[RPBE + transition-state theory with a kT/h prefactor] an O vacancy near the interface of SiO2 on the polar faces of 4H-SiC, 5.2 Å into the amorphous SiO2 from interface 1, the Si face, (0001), of 4H-SiC against SiO2, total charge 0, reaction: Si-Si + H2O → Si-OH + H-Si (remark: one path at one site in one model; not checked against measurements): base-10 logarithm of the zero-point-corrected forward rate in s⁻¹ at 125 °C = -4.0, base-10 logarithm of the zero-point-corrected forward rate in s⁻¹ at 400 °C = 3.2, log10 of the ZPE-corrected reverse rate constant in s⁻¹ at 125 °C = -21.8, log10 of the ZPE-corrected reverse rate constant in s⁻¹ at 400 °C = -7.4
[r2SCAN + transition-state theory with a kT/h prefactor] AsGaIn≡As• centre near the interface of Al₂O₃ on As-terminated In₀.₅Ga₀.₅As(001), 1.3 Å into the In0.5Ga0.5As from interface 1, the upper As-terminated (001) face of In0.5Ga0.5As against Al2O3, total charge 0, reaction: As-H → bare As + H in a nearby bond (remark: one path at one site in one model; the bonds that change differ from those named; a higher saddle may be missing; not checked against measurements): base-10 logarithm of the zero-point-corrected forward rate in s⁻¹ at 125 °C = -0.5, base-10 logarithm of the zero-point-corrected forward rate in s⁻¹ at 400 °C = 5.2, log10 of the ZPE-corrected reverse rate constant in s⁻¹ at 125 °C = 4.9, log10 of the ZPE-corrected reverse rate constant in s⁻¹ at 400 °C = 8.4